Calculated properties

Ti3PdC2 (space group P63/mmc)
functional: anisotropic Eliashberg theory in r2SCAN
anisotropic Eliashberg T_c (r2SCAN, with any spin-orbit correction): 3.1 K